F segregated to a substitutional site at the Σ5 (310)[001] STGB in fcc Cu, one F atom per 0.20 nm² of boundary, pulled along its normal at 0 K with the lateral lattice held, 40-site bicrystal 3.6 Å across at its narrowest with boundaries 12 Å apart, strain counted from the clean bicrystal's length, tension positive by RPBE (remark: a rearranged structure's, as it has already given way in part) -> normal stress (at 9% strain) 7.3 GPa, normal stress (at 12% strain) 8.2 GPa